First-principles data

Experimentally, HfSiO4 (amorphous) has a band gap of 6.0 eV. We ran HSE06@PBE on HfSiO4 (space group Pmma, no. 51) and found that its calculated band gap Eg is 5.91 eV.
We ran GGA-PBE on ordered Sc0.8Al0.1Ga0.1N (space group P-1, no. 2) and found that its formation energy from the elements is -1.60 eV atom⁻¹.
When Ta2WMoP4 (space group Amm2) is calculated with r²SCAN, the cell parameter a is 3.275 Å, the b-axis lattice constant is 6.488 Å and the lattice constant c is 11.36 Å.
When SnSi2O6 (space group C2, no. 5) is calculated with GGA-PBE, the volume is 14.9 Å^3/atom.
When ordered Si0.5Ge0.2Sn0.3 (space group R3m, no. 160) is calculated with GFN1-xTB (tight binding), the bulk modulus K is 68 GPa.
When a (110)-oriented surface of B1 ScN (film 7.9 angstroms in thickness) is calculated with GGA-PBEsol, the mean nearest-neighbour (NN) spacing is 2.147 Å, the vertical distance between the film's topmost and bottommost nuclei is 6.149 Å and the separation of the closest pair of atoms is 2.117 Å.
In experiments on MgTe (phase not stated), the band gap is 3.5 eV (approximate value). We ran r²SCAN on MgTe (space group Fm-3m) and found that its calculated band gap Eg is 0.96 eV.
When C substituting for N in WC-type NbN (space group P-6m2) (under -0.5% of biaxial strain in the (0001) plane, 1 in 27) is calculated with r²SCAN, the density of states within about 0.4 eV of the Fermi energy is 0.142 states/eV per atom.
When Cd6S4TeSe (space group Cm) is calculated with PET-MAD-S 1.6 (machine-learned potential), the volume is 22.0 Å^3/atom.
When Sc2Se3 (Fddd) is measured, the band gap is 2.13 eV. We ran r²SCAN on Sc2Se3 (space group Pnma, no. 62) and found that its calculated direct gap Eg,dir is 0.490 eV.
We ran LDA on Bi2SSeTe (space group R3m, no. 160) (remark: without LO-TO splitting) and found that its maximum zone-center phonon frequency (no LO-TO splitting) is 205 cm^-1.
When Gd4TiO4Se4 (space group C2/m, no. 12) is calculated with r²SCAN, the largest local magnetic moment (spin contribution) is 6.836 Bohr magnetons.